DFT results

Formula  Symmetry  Theory  Remark  Mean Fermi velocity [10⁵ m/s]
NiRu  P4/mmm  PBEsol  doubtful  3.638
NbTaC  P3m1  WC  doubtful  3.209